DFT results

Crystal & System & Method & d_min(Mo_mol–Mo_surf) [Å] \\
\hline
bare Mo(110) & MoO2Cl2 adsorbed on a full inhibitor layer of CF3COOH (bound by CF3COOH → C2OF3* + O* + ½ H2; 3.9 per nm²), less one molecule per cell,, 1.54 nm² cell & r2SCAN+rVV10 & 2.66 \\